NbScO4 [C2/c] by r²SCAN shifted to the HSE06 gap => index of refraction for b-polarized light (589 nm) 2.18, refractive index at 589 nm in a direction 55° from the a axis 2.27, principal refractive index at 589 nm (axis inclined 12° to c) 2.34
Fe3(AsO4)2(O2)4 [P1] by r²SCAN+U shifted to the HSE06 gap => principal refractive index at 589 nm (axis inclined 44° to c) 1.81, refractive index at 589 nm in a direction 30° from the a axis 1.86, principal refractive index at 589 nm (axis inclined 46° to c) 1.89
InCuGeS4 [I-4] by r²SCAN shifted to the HSE06 gap => ordinary index n_o at 589 nm (E ⊥ c) 2.73, index of refraction for c-polarized light (589 nm) 2.68
La3CBr5 [C2/c] by r²SCAN+rVV10 shifted to the HSE06 gap => principal refractive index at 589 nm (axis inclined 47° to c) 2.29, index of refraction for b-polarized light (589 nm) 2.32, refractive index at 589 nm in a direction 30° from the a axis 2.37
Tl2C2O4 [P2_1/c] by r²SCAN shifted to the HSE06 gap => principal refractive index at 589 nm (axis inclined 26° to c) 1.90, index of refraction for b-polarized light (589 nm) 2.02, refractive index at 589 nm in a direction 17° from the a axis 2.17
CrSeCl [P3m1] by r²SCAN+rVV10 shifted to the HSE06 gap => ordinary index n_o at 589 nm (E ⊥ c) 2.79, index of refraction for c-polarized light (589 nm) 2.43
Re2K4OCl10 [I4/mmm] by r²SCAN+rVV10 shifted to the HSE06 gap => ordinary index n_o at 589 nm (E ⊥ c) 1.88, index of refraction for c-polarized light (589 nm) 2.27
RhCuRb2Br6 [P-3m1] by r²SCAN+rVV10 shifted to the HSE06 gap => ordinary index n_o at 589 nm (E ⊥ c) 2.07, index of refraction for c-polarized light (589 nm) 2.78
CuRbCs4O2Se [P4/mmm] by r²SCAN+rVV10 shifted to the HSE06 gap => ordinary index n_o at 589 nm (E ⊥ c) 1.90, index of refraction for c-polarized light (589 nm) 1.93
AcCeK2Se4 [P2/m] by r²SCAN+rVV10 shifted to the HSE06 gap => n(589 nm, E ⊥ ab) 2.03, index of refraction for b-polarized light (589 nm) 2.14, real part of the refractive index for E ∥ a at 589 nm 2.14
GaAgI4 [I-4] by r²SCAN shifted to the HSE06 gap+SOC => ordinary index n_o at 589 nm (E ⊥ c) 2.23, index of refraction for c-polarized light (589 nm) 2.24
Bi2AcNa3S6 [C2/m] by r²SCAN+rVV10 shifted to the HSE06 gap => n(589 nm, E ⊥ ab) 2.72, index of refraction for b-polarized light (589 nm) 2.91, real part of the refractive index for E ∥ a at 589 nm 2.92
AlLaSe2 [Pm] by r²SCAN shifted to the HSE06 gap => index of refraction for b-polarized light (589 nm) 4.06, real part of the refractive index for E ∥ a at 589 nm 4.42, n(589 nm, E ⊥ ab) 4.54
BiBa4PO [I4mm] by r²SCAN shifted to the HSE06 gap+SOC => ordinary index n_o at 589 nm (E ⊥ c) 3.32, index of refraction for c-polarized light (589 nm) 3.52
Pb3Cs2 [C2/c] by r²SCAN shifted to the HSE06 gap => principal refractive index at 589 nm (axis inclined 7° to c) 3.45, n (λ = 589 nm, E nearly ⊥ bc) 2.99, index of refraction for b-polarized light (589 nm) 4.12
PaBa2Tl3S6 [C2/m] by r²SCAN+rVV10 shifted to the HSE06 gap => refractive index at 589 nm in a direction 4° from the a axis 2.56, index of refraction for b-polarized light (589 nm) 2.57, refractive index (589 nm, nearly ⊥ ab plane) 2.65
Mn2CrP3O12 [C2/c] by r²SCAN+U shifted to the HSE06 gap => refractive index (589 nm, nearly ⊥ ab plane) 1.93, index of refraction for b-polarized light (589 nm) 1.97, refractive index at 589 nm in a direction 3° from the a axis 2.00
Sn2GeF8 [C2/m] by r²SCAN+rVV10 shifted to the HSE06 gap => principal refractive index at 589 nm (axis inclined 29° to c) 1.66, index of refraction for b-polarized light (589 nm) 1.72, refractive index at 589 nm in a direction 13° from the a axis 1.73
Cs2HgBr4 [P21/c] by r²SCAN+rVV10 shifted to the HSE06 gap => principal refractive index at 589 nm (axis inclined 14° to c) 1.85, refractive index at 589 nm in a direction 41° from the a axis 1.86, index of refraction for b-polarized light (589 nm) 1.89
KPbNiF6 [P312] by r²SCAN+U shifted to the HSE06 gap => ordinary index n_o at 589 nm (E ⊥ c) 1.76, index of refraction for c-polarized light (589 nm) 1.50
AlSr3N3 [P2_1/c] by r²SCAN shifted to the HSE06 gap => refractive index at 589 nm in a direction 18° from the a axis 2.41, principal refractive index at 589 nm (axis inclined 14° to c) 2.44, index of refraction for b-polarized light (589 nm) 2.48
Dy2CdGe4O12 [P-1] by r²SCAN shifted to the HSE06 gap => refractive index at 589 nm in a direction 34° from the a axis 1.77, principal refractive index at 589 nm (axis inclined 15° to c) 1.80, refractive index at 589 nm in a direction 48° from the b axis 1.81
TaCoTe2 [P3m1] by r²SCAN+rVV10 shifted to the HSE06 gap => ordinary index n_o at 589 nm (E ⊥ c) 4.16, index of refraction for c-polarized light (589 nm) 3.30
ZnRa2P2 [Ibam] by r²SCAN+rVV10 shifted to the HSE06 gap => real part of the refractive index for E ∥ a at 589 nm 3.40, index of refraction for b-polarized light (589 nm) 3.48, index of refraction for c-polarized light (589 nm) 3.76